{"compound": "thermal ALD of NiSi from sequential Ni(CH2CHCH2)2 and then Si3H8 pulses on mixed Ni/Si-terminated NiSi(010) (b < a < c axis setting)", "system": "doses: 10 Pa for 2 s then 100 Pa for 10 s, with 5 s purges", "method": "a mean-field microkinetic model on RPBE//rev-vdW-DF2 (worse than guessing on published processes)", "remark": "this model missed its lab check; growth from the precursor alone may be false; the precursor already loosens a ligand as it lands; the model has no sink for the precursor's carbon, so any that stays limits growth; saturation is unsure, as dense layers rebuild the surface; self-limited growth, with solid C favoured; the precursor alone deposits more if its residues can form a compound; the cycles swing, perhaps falsely, and their mean is taken", "net Ni growth per cycle (200 °C) [atoms/nm²]": 0.39, "net Si growth per cycle (200 °C) [atoms/nm²]": 0.40}
{"compound": "thermal (non-plasma) ALD of Ni onto Ni(111) with sequential Ni(iPr-dad)2 and O2 exposures, Ni(iPr-dad)2 first", "system": "doses: 10 Pa for 2 s then 100 Pa for 10 s, with 5 s purges, iPr-dad: 1,4-diisopropyl-1,4-diazabutadiene", "method": "a mean-field microkinetic model on optB88-vdW//rev-vdW-DF2 (worse than guessing on published processes)", "remark": "this model missed its lab check; the growth of metal is probably false, as such processes give oxides; the model has no sink for the precursor's carbon, so any that stays limits growth; saturation is unsure, as dense layers rebuild the surface; no growth of Ni, with solid C favoured; that may be false, as this functional puts deposition too far uphill", "net Ni growth per cycle (200 °C) [atoms/nm²]": 0.00}
{"compound": "NiSi2 by thermal atomic layer deposition, Ni(EtCp)2, Si2H6 (AB sequence), on Si-terminated NiSi2(111)", "system": "doses: 10 Pa for 2 s then 100 Pa for 10 s, with 5 s purges", "method": "a mean-field microkinetic model on RPBE//rev-vdW-DF2 (worse than guessing on published processes)", "remark": "this model missed its lab check; growth from the precursor alone may be false; the model has no sink for the precursor's carbon, so any that stays limits growth; saturation is unsure, as dense layers rebuild the surface; no growth of NiSi2; that may be false, as this functional puts deposition too far uphill", "net Ni growth per cycle (400 °C) [atoms/nm²]": 0.00, "net Si growth per cycle (400 °C) [atoms/nm²]": 0.00}
{"compound": "thermal ALD of Ni2Si on Ni-terminated δ-Ni2Si(100) (axes b < a < c) from Ni(EtCp)2, then SiH4", "system": "doses: 10 Pa for 2 s then 100 Pa for 10 s, with 5 s purges", "method": "a mean-field microkinetic model on optB88-vdW//rev-vdW-DF2 (worse than guessing on published processes)", "remark": "this model missed its lab check; growth from the precursor alone may be false; the model has no sink for the precursor's carbon, so any that stays limits growth; saturation is unsure, as dense layers rebuild the surface; unlimited, CVD-like growth from an endless supply of gas, off the film's composition, with solid C favoured; the amount may depend on the film's assumed reach; not yet steady", "net Ni growth per cycle (400 °C) [atoms/nm²]": 38, "net Si growth per cycle (400 °C) [atoms/nm²]": 77}